DFT results

V_O with added N near the a-Hf0.5Zr0.5O2/a-SiO2 interface, 1.2 Å into the amorphous Hf0.5Zr0.5O2 from interface 1; TASK (remark: one site in one model; the defect moves or rebonds away from this site; includes a wider rearrangement of the stack; an unsure charge correction; the same calculation in HSE06 missed its lab check); defect level (+4/-1) above EV of a-Hf0.5Zr0.5O2: 1.74 eV